DFT results

formula & case & functional & remark & isotropic ¹¹⁹Sn hyperfine coupling constant A_iso [MHz] & axial component b of the tin-119 hyperfine tensor (A∥ = A_iso + 2b) [MHz] \\
\hline
cassiterite (SnO2) & V_O–V_Sn pair, charge -1, spin 1/2, about C1 symmetry, nucleus: Sn with 6 O at 2.02 to 2.08 Å, 3.93 Å from the atom with the most spin & r²SCAN on HSE06 geometries & the isotropic part lacks core polarization & 29.9 & -0.45 \\